Calculations on NaGe3P3 (space group Pmc2_1) with r2SCAN meta-GGA yield a √⟨u_a²⟩ of P at 298 K of 0.091 Å, a √⟨u_b²⟩ of P at 298 K of 0.102 Å and a P c-axis RMS displacement at 298 K of 0.105 Å.
Calculations on Cd3Zn2TeSe4 (space group Imm2) with r2SCAN+rVV10 yield a √⟨u_a²⟩ of Te at 298 K of 0.144 Å, a √⟨u_b²⟩ of Te at 298 K of 0.122 Å, a Te c-axis RMS displacement at 298 K of 0.146 Å, a √⟨u_a²⟩ of Se at 298 K of 0.117 Å, a √⟨u_b²⟩ of Se at 298 K of 0.114 Å and a Se c-axis RMS displacement at 298 K of 0.122 Å.
With r2SCAN+rVV10, we obtain for CuIn2PSe2 (space group I-4m2) a Se c-axis RMS displacement at 298 K of 0.109 Å and a Se RMS displacement ⊥ c at 298 K of 0.108 Å.
Calculations on Tl2HgGeTe4 (space group I-42m) with r2SCAN+rVV10 yield a Tl c-axis RMS displacement at 298 K of 0.185 Å, a Tl RMS displacement ⊥ c at 298 K of 0.213 Å, a Hg c-axis RMS displacement at 298 K of 0.116 Å, a Hg RMS displacement ⊥ c at 298 K of 0.213 Å, a Ge c-axis RMS displacement at 298 K of 0.109 Å and a Ge RMS displacement ⊥ c at 298 K of 0.133 Å.